Simulation summary

- bare Mo(110) surface, reaction Ti(NMe2)4 → Ti(NMe2)3* + NMe2* (Ti(NMe2)4 = tetrakis(dimethylamido)titanium), 1.12 nm² cell: rev-vdW-DF2//r2SCAN+rVV10 (remark: not checked against measurements) reaction energy (from the separated reactants to the adsorbed products) -2.73 eV
- amorphous-phase InGaZnO4, In atom (bonded to 5 O and 1 H; to 5 O without the defect; 1.92 Å from the defect) at an O vacancy holding one H (charge +1; as H on metal; the missing O was bonded to 1 In, 1 Ga and 1 Zn; nearest metals In at 1.9 Å, Ga at 2.3 Å, Zn at 2.4 Å, In at 2.8 Å and In at 3.4 Å): r2SCAN (remark: not checked against measurements; a learned potential made the glass; without the cell's charged background, about 0.2 eV higher per unit of positive charge; with the core hole its sign may differ) initial-state In 1s binding-energy shift (relative to its element's mean in the defect-free film) 0.53 eV, initial-state In 1s binding-energy shift (relative to the same atom without the defect) 0.06 eV
- the aqueous cleavage of the Si-O bond of Si(CH3)2-O in the ring Si(CH3)2O(SiH2O)2 (a cluster model of a low-k organosilicate) by HF, 3 further explicit waters, etchant at 1 mol/L, associative path: PBE0-D3(BJ)/SMD//B3LYP-D4 (remark: this method missed its lab check; in ωB97M-V/SMD it lies below a neighboring minimum, so is no barrier from that side) Gibbs energy of the first transition state relative to the separated reactants (Si-F forms and 2 H transfers, 25 °C) 86.8 kJ/mol, Gibbs energy of the second transition state relative to the separated reactants (Si-O breaks and 2 H transfers, 25 °C) 86.6 kJ/mol
- Mo–Sn pair (neutral atoms, isolated), lowest electronic state found, relative to the separate atoms: scalar-relativistic LDA (remark: not checked against measurements) interaction energy (0.35 Å apart) 8284.3 eV, interaction energy (0.4 Å apart) 5676.1 eV, interaction energy (0.45 Å apart) 4056.6 eV, interaction energy (0.5 Å apart) 3006.7 eV, interaction energy (0.6 Å apart) 1725.8 eV, interaction energy (0.7 Å apart) 1002.6 eV
- cubic La2O3 (Ia-3, No. 206), Li at an interstitial site: r2SCAN Bader charge of the Li atom (defect charge +1) 0.87 e
- cyclo-CH2CHCHCHCH2CHCHCH adsorbed on Rh(111): RPBE//rev-vdW-DF2 (remark: the same calculation in rev-vdW-DF2 missed its lab check) formation energy (against CH4(g) and H2(g)) 9.39 eV
- Al_Zn-H complex near the a-Al2O3/a-InGaZn4O7 interface, 6.7 Å into the amorphous InGaZn4O7 from interface 1: HISS (remark: one site in one model; not checked against measurements) binding energy (positive if bound) relative to a free H atom (Fermi level at the VBM of amorphous InGaZn4O7) 5.62 eV, binding energy (positive if bound) relative to a free H atom (Fermi level at mid-gap of amorphous InGaZn4O7) 3.93 eV, binding energy (positive if bound) relative to a free H atom (Fermi level at the CBM of amorphous InGaZn4O7) 2.23 eV
- amorphous SiO2 with 4.1 OH per nm², H2 adsorbed on a full inhibitor layer of 2,2,6,6-tetramethyl-3,5-heptanedione (enol) (bound by Hthd + OH* → C11H19O2* + H2O; 1.4 per nm²), 1.45 nm² cell: r2SCAN+rVV10 (remark: one patch of a glass that a learned potential made; the reference surface relaxed to a lower form; the slab has a lower form) change in the cell's dipole moment on adsorption (positive if its positive end points outward) -0.03 e Å, zero-point correction to the adsorption energy 0.07 eV, harmonic entropy of adsorption (250 °C, 1 bar) -87 J/(mol K)